First-principles data

[DFT (PBE)] aluminum orthoniobate [Cmmm, orthorhombic], substitutional molybdenum on the niobium site, under +2% of biaxial strain in the (001) plane ({001} on the underlying tetragonal axes), 1 in 4: net spin moment of the cell = 1 μB
[DFT (PBE)] hcp iridium(0001) surface [P6_3/mmc, hexagonal], 6.7 Å film: mean distance to the nearest neighbour = 2.704 Å, distance between the film's outermost nuclei = 4.380 Å, shortest distance between two atoms = 2.704 Å
[DFT (PBE)] Hf5Ga3 [P63/mcm]: density of states within about 0.4 eV of the Fermi level = 0.716 states/eV per atom
[DFT (PBEsol)] InGaSb2(11-20) surface [P3m1, trigonal], 4.5 Å film: mean distance to the nearest neighbour = 2.647 Å, distance between the film's outermost nuclei = 3.026 Å, shortest distance between two atoms = 2.602 Å
[DFT-LDA] In2SeS [R3m], sheet, 3 layers (remark: doubtful): ionization energy = 6.12 eV
[DFT (PBEsol)] ditantalum pentoxide [P2/m, monoclinic], substitutional nitrogen on the oxygen site (site 1 of 3), 1 in 20: computed widest gap near the Fermi level = 0.993 eV, computed gap between filled and empty levels = 0.472 eV; vs measured: Ta2O5 (phase not stated): band gap = 4.0 eV (n-type)
[r2SCAN meta-GGA] NaCuAs [P6_3/mmc, hexagonal]: density of states within about 0.2 eV of the Fermi level = 0.634 states/eV per atom
[PET-MAD-S 1.6+D3(BJ) (machine-learned potential)] β-anhydrous magnesium chloride [P-3m1, trigonal]: shear modulus (Hill average) = 15.62 GPa, Young's modulus (Hill average) = 38.96 GPa, Poisson's ratio (Hill average) = 0.247
[PET-MAD-S 1.6 (machine-learned potential)] PdNiGe [P4/nmm], (001) surface, 6.2 Å film: surface energy = 1.20 J/m2
[WC] pyrite-type palladium diselenide, substitutional copper on the palladium site, 1 in 8 (remark: doubtful: it includes the strain energy of another functional's geometry): substitution energy = 0.57 eV
[r2SCAN meta-GGA] SnGe6Si [P3m1, trigonal], substitutional gallium on the tin site, 1 in 4: lattice constant a = 4.027 Å, lattice constant c = 13.36 Å, mean distance from the doped site to its 4 nearest neighbours = 2.428 Å, change in volume per atom = -1.788 %
[HSE06@PBE] layered hexagonal AlN [P63/mmc], (10-10) surface, 8.6 Å film: ionization energy = 5.56 eV; vs measured: AlN (P63mc): ionisation energy = 9.5 eV (air-exposed epitaxial film, unchanged after sputter and anneal, synchrotron ARUPS)
[HSE06 hybrid DFT] SnSb2Te4 [R-3m], sheet, 2 layers: computed band gap = 0.58 eV
[DFT (PBEsol)] monoclinic Cr3Te4(110) surface, 11.2 Å film: surface energy = 0.64 J/m2
[DFT (PBE)] GaAl2N3 [P6_3mc, hexagonal], neutral vacancy on the nitrogen sublattice (next to 1 Al and 3 Ga), 48-atom cell, from the pure elements: formation energy = 3.61 eV
[PBE+D3(BJ)] BiSbSe3 [R3m, rhombohedral]: volume = 27.1 Å³/atom